Task: estimate the r2SCAN+rVV10 result for orthorhombic TlTaSe$_3$ (Pnma, No. 62).
Answer: elastic shear modulus 17 GPa and Young's modulus (Y) 44 GPa